First-principles data

compound	system	functional	remark	result
otherwise H-covered Si(001)-2×1	band of the Si-H stretch of SiH2 bonded to two Si (the lower in wavenumber of 2 such; one mode per cell) at the reacting site before the step Cl* + H* → HCl(g) (with both atoms from the first of two neighbouring top atoms that aren't dimerised (SiH-Cl and SiH-H); each site atom also has an outer H), 2.4 nm² cell	GGA-PBEsol	-	harmonic normal-mode frequency 2084 1/cm
amorphous indium gallium zinc oxide with an atomic ratio of In:Ga:Zn = 2:1:1	In atom (bonded to 4 O; to 5 O without the defect; 2.79 Å from the defect) at an O vacancy (charge +2; the missing O was bonded to 3 In and 1 Zn; nearest metals Zn at 2.1 Å, In at 2.2 Å, In at 2.8 Å, In at 2.9 Å and Ga at 3.1 Å)	LAK on r²SCAN geometries	such values missed their lab check, which had only other elements; a learned potential made the glass; includes a lasting rearrangement of the glass	indium-115 quadrupolar coupling C_Q 195 MHz
gas-phase reaction CuEt → Cu + Et	-	PBE0-D3(BJ)	-	bond dissociation energy at 298 K (as an enthalpy) 203.9 kJ/mol; ΔS(298 K, 1 bar) for the reaction 134 J/(mol K)
Ti(CH3CH(CH3)O)4(NH3) adsorbed on N/Ti-terminated TiN(100)	-	RPBE//rev-vdW-DF2	the same calculation in rev-vdW-DF2 missed its lab check	formation energy referenced to solid Ti and gas-phase CH4, H2O, NH3 and H2 6.64 eV
amorphous gallium zinc oxide with an atomic Ga:Zn ratio of 1:1	Ga atom (neighbours O at 1.83, 1.83 and 1.92 Å; nearest metal Ga at 2.61 Å; 4.38 Å from the defect) with the most spin in its sphere at an O vacancy holding one H (charge 0; as H on metal; the missing O was bonded to 3 Ga; nearest metals Ga at 1.8 Å, Ga at 1.9 Å, Ga at 2.3 Å, Zn at 3.1 Å and Zn at 3.2 Å)	HSE06 on r²SCAN geometries	a learned potential made the glass; this form is never the stable one in HSE06	l = 0 component of the spin population in the atom's PAW augmentation sphere 0.087 electrons; p spin population ρp inside the atom's PAW sphere 0.102 electrons; d-orbital spin population in the atom's PAW sphere 0.014 electrons
α-PbO2-type TiO2 with 2 Y for Ti and 1 Mo for Ti in 8 formula units	lowest arrangement found, stress-free	LDA	the same calculation in r2SCAN+rVV10 missed its lab check; the α-PbO2-type cell is partly reconstructed; these methods wrongly put other TiO2 phases below rutile; the α-PbO2-type cell's phonons weren't tested	energy relative to rutile -229.8 meV per formula unit
loss of one B atom from adsorbed BBB to the Rh(211) surface, leaving B2* and B*	-	rev-vdW-DF2	not checked against measurements; the surface itself rearranges	energy change of the surface reaction, each species adsorbed on its own -0.30 eV
amorphous indium gallium zinc oxide with an atomic ratio of In:Ga:Zn = 5:1:3	Ga atom (bonded to 4 O; 3.57 Å from the defect) at an O vacancy holding one H (charge -1; as H on metal; the missing O was bonded to 2 In, 1 Ga and 1 Zn; nearest metals In at 1.8 Å, In at 1.9 Å, In at 2.7 Å, In at 3.3 Å and Ga at 3.6 Å)	r²SCAN	not checked against measurements; a learned potential made the glass; it may ionize in a larger cell; metals trap two of the electrons, and in HSE06 such forms are almost never as stable as charge +1; without the cell's charged background, about 0.2 eV higher per unit of positive charge; with the core hole its sign may differ	Ga 1s BE shift (initial state only) vs. mean Ga BE of the defect-free film -0.22 eV; initial-state Ga 1s core-level binding energy shift relative to the same atom in the defect-free structure -0.08 eV
wurtzite-type AlN with magnesium substituted on 8.33% and tantalum on 4.17% of the cation sites	zero stress, single Al42Mg4Ta2N48 SQS, lowest-energy unconstrained switching path found, 48 f.u. reversed	HSE06 on r²SCAN+rVV10 geometries	-	computed energy gap (at the transition state) 3.63 eV
gas-phase dissociative ionization e⁻ + GeH2(OMe2) → GeH2 + Me2O⁺ + 2 e⁻	-	r²SCAN-D4//ωB97X-D3(BJ)	not checked against measurements	thermochemical threshold Eth(0 K) 10.23 eV
silylation channel of the gas-phase GeH4 + SiH4 reaction leading to GeH3SiH3 + H2	-	CCSD(T)//ωB97X-D3(BJ)	not checked against measurements	298 K reaction enthalpy -0.3 kJ/mol
gaseous HfCp2H⁻	triplet, anion of: bis(cyclopentadienyl)hydridohafnium	ωB97M-V//ωB97X-D3(BJ)	a ground state's spin is unsure; more diffuse functions might bind the anion more	singlet–triplet electronic energy gap (ES − ET) 0.01 eV